Task: estimate the PBE+D3(BJ) result for Sn$_{2}$SSe$_{3}$ (#164).
Answer: lattice constant a 7.581 Å, lattice constant c 5.961 Å, density 5.668 g/cm³, mean distance to the nearest neighbour 2.674 Å and mean spacing of the layers 5.961 Å

Task: estimate the r2SCAN meta-GGA result for a (11$\bar{2}$0)-oriented AuCuSnBi surface (#156) (6.5 Å film).
Answer: work function 4.50 eV

Q: What does MACE-MPA-0 (machine-learned potential) give for a (100)-oriented alpha-Pt$_{2}$Si surface (9.9 Å film) (remark: doubtful)?
A: The surface energy is 1.42 J/m².

Q: What does DFT (PBE) give for a sheet of Ga3SeS2?
A: The ionization energy is 5.91 eV.

Task: estimate the DFT (PBEsol) result for a neutral Ga-on-P antisite (next to 3 Al and 1 Ga) in GaAlP2 (R3m) (28-atom cell).
Answer: net spin moment of the cell 2.001 μB and largest spin moment on one atom 0.339 μB

Task: estimate the HSE06@PBE result for a (110)-oriented cubic K$_{2}$SiF$_{6}$ surface (#225) (5.8 Å film).
Answer: ionization energy 10.07 eV

Task: estimate the DFT-LDA result for substitutional Co on the Ag site in RbAgO (#139) (1 in 12).
Answer: largest spin moment on one atom 1.758 μB

Task: estimate the DFT (PBEsol) result for a (11$\bar{2}$0)-oriented PtPb surface (#194) (8.6 Å film).
Answer: work function 4.37 eV